CaMg6ZnO8 (No. 123); r2SCAN meta-GGA; rms displacement of O along c at 298 K 0.070 Å; rms thermal displacement of O atoms normal to the c axis at 298 K 0.071 Å
MgZn4Se5 (No. 156); r2SCAN meta-GGA; computed band gap Eg 1.99 eV
MgBe2S3 (Cc); r2SCAN meta-GGA (remark: signs depend on the cell's orientation); electrooptic constant r13 0.08 pm/V; electrooptic constant r23 0.06 pm/V; electrooptic constant r31 -0.05 pm/V; electrooptic constant r53 0.01 pm/V
CaAu (No. 63); r2SCAN meta-GGA; temperature coefficient of resistivity at 300 K 0.35 % per K; resistivity ρ at T = 77 K 3.1 μΩ-cm; 8 nm wire resistivity at 300 K along the best of three axes 18 μΩ-cm; current-weighted electron mean free path at 300 K 11 nm; Drude relaxation time at 300 K 14 fs; Wiedemann–Franz electronic thermal conductivity at 300 K 49 W/(m K)
CdO (No. 216), electrons in the conduction band; r2SCAN + spin-orbit coupling (remark: The undoped crystal's own electrons and holes change the coefficient by 10 μV/K or more up to 10¹⁸ per cm³ at 300 K, up to 10¹⁹ at 600 K and up to 10¹⁹ at 900 K, and the second set's often at heavier doping and lower temperature too. Those values hang on the gap, and on giving electrons and holes the same relaxation time. r2SCAN usually makes a gap too narrow. HSE06 gives these bands a gap of 0.97 eV); largest ratio of power factor to scattering time at 300 K 0.73 ×10¹⁰ W/(m K² s); largest ratio of power factor to scattering time at 600 K 2.6 ×10¹⁰ W/(m K² s); largest ratio of power factor to scattering time at 900 K 5.5 ×10¹⁰ W/(m K² s)
Sr3AsP (P21/c); r2SCAN and r2SCAN+rVV10; frequency of the highest polar LO mode 280 cm^-1
HgC4N3H5Cl2 (No. 11), electrons in the conduction band; r2SCAN + spin-orbit coupling; Seebeck coefficient α for a doping density of 1e+18/cm³ at 600 K -606 μV/K; Seebeck coefficient α for a doping density of 1e+19/cm³ at 600 K -409 μV/K; Seebeck coefficient α for a doping density of 1e+20/cm³ at 600 K -220 μV/K; Seebeck coefficient α for a doping density of 1e+21/cm³ at 600 K -80 μV/K
Hf5Al2C3 (R-3m); r2SCAN meta-GGA; pressure coefficient of the highest-frequency mode 3.9 cm-1/GPa; mode Grüneisen parameter of the highest-frequency phonon 0.96; minimum mode Grüneisen parameter for frequencies at or above 50 cm-1 0.87; bulk modulus (K) 155 GPa
LiGa(SeO3)2 (No. 122), at T = 600 K; r2SCAN meta-GGA; median mean free path of heat carriers 12 nm; median heat-carrier speed 2.3 km s⁻¹; median relaxation time τ of the heat carriers 4.3 ps
NaNd(SO4)2 (P-1); r2SCAN meta-GGA; rms atomic displacement of sodium per Cartesian direction at 298 K 0.149 Å; rms atomic displacement of neodymium per Cartesian direction at 298 K 0.076 Å; rms atomic displacement of sulfur per Cartesian direction at 298 K 0.082 Å; rms atomic displacement of oxygen per Cartesian direction at 298 K 0.111 Å
Cs2LiVO4 (No. 36), at T = 300 K; r2SCAN meta-GGA; cubic anharmonic force as a percentage of the harmonic force at classical thermal displacements 17; percent of heat-carrying phonon scattering due to four-phonon processes 17; percentage of κ_lat carried by phonon coherences 20
MnSiN2 (Pna21), at 300 K; r2SCAN meta-GGA; phonon thermal conductivity along the a axis 44 W/(m K); lattice thermal conductivity along [010] 41 W/(m K); lattice thermal conductivity along the c axis 45 W/(m K)
Ba2Mn2Sb2O (No. 194); r2SCAN+rVV10; constant-volume specific heat capacity at 298 K 0.255 kJ/(kg K)
SrCa2Te3 (Immm), electrons; r2SCAN + spin-orbit coupling; largest ratio of power factor to scattering time at 300 K 10 ×10¹⁰ W/(m K² s); largest ratio of power factor to scattering time at 600 K 27 ×10¹⁰ W/(m K² s); largest ratio of power factor to scattering time at 900 K 48 ×10¹⁰ W/(m K² s)
Sr2OTe (P4/nmm), at 600 K; r2SCAN+rVV10; cubic anharmonic force as a percentage of the harmonic force at classical thermal displacements 26; percent of heat-carrying phonon scattering due to four-phonon processes 22; percentage of κ_lat carried by phonon coherences 9
Rb2Se3 (No. 36), at T = 300 K; r2SCAN+rVV10; single-grain lattice thermal conductivity κl (a axis, 100 nm grain) 0.67 W/(m K); lattice thermal conductivity κL of an individual 100 nm crystallite along the b axis 0.58 W/(m K); κL ∥ c (within one 100 nm grain) 0.52 W/(m K)
La5P4S (No. 71); r2SCAN meta-GGA; ħω_p 3.0 eV; r.m.s. band velocity at the Fermi level 0.65 ×10⁶ m/s; ω_log 20 meV; root-mean-square phonon energy ħω_2 weighted by electron–phonon coupling 23 meV; product λ⟨ω²⟩ of electron-phonon coupling strength and mean-square phonon energy 93 meV²; median phonon energy weighted by α²F(ω)/ω 26 meV
Ruddlesden-Popper BaLa2Fe2O7; r2SCAN+U; volume 13.4 A^3/atom
Al2SbAs (No. 122); r2SCAN + spin-orbit coupling; intrinsic thermopower at 900 K -200 μV/K
TaTe3 (No. 63); PBEsol + spin-orbit coupling; superconducting gap Δ 0.026 meV; London penetration length 80 nm; coherence length 2500 nm; phonon-enhanced Sommerfeld coefficient 5.7 mJ/(K² mol of formula units); electronic density of states N(EF) for both spin directions 0.43 per eV per atom; ħω_p 2.9 eV
Au2SnS3 (No. 36); HSE06 + spin-orbit coupling; Seebeck coefficient Sa of the undoped material at 900 K -108 μV/K; intrinsic Seebeck coefficient along the b axis at 900 K -670 μV/K; intrinsic Seebeck coefficient along the c axis at 900 K 203 μV/K
CrN2 (P-6m2); r2SCAN meta-GGA; powder d_eff 35.1 pm/V; maximum SHG coefficient d for parallel pump and harmonic polarizations 50.9 pm/V; Miller's delta 0.005 pm/V
vacancy-ordered double perovskite Cs2PtI6; r2SCAN and r2SCAN+rVV10; frequency of the highest polar LO mode 179 cm^-1
half-Heusler ScRhTe, electrons in the conduction band; r2SCAN + spin-orbit coupling (remark: The undoped crystal's own electrons and holes change the coefficient by 10 μV/K or more up to 10¹⁹ per cm³ at 900 K, and the second set's often at heavier doping and lower temperature too. Those values hang on the gap, and on giving electrons and holes the same relaxation time. r2SCAN usually makes a gap too narrow. HSE06 gives these bands a gap of 0.91 eV); Seebeck coefficient α for a doping density of 1e+18/cm³ at 900 K -86 μV/K; Seebeck coefficient α for a doping density of 1e+19/cm³ at 900 K -510 μV/K; Seebeck coefficient α for a doping density of 1e+20/cm³ at 900 K -356 μV/K; Seebeck coefficient α for a doping density of 1e+21/cm³ at 900 K -174 μV/K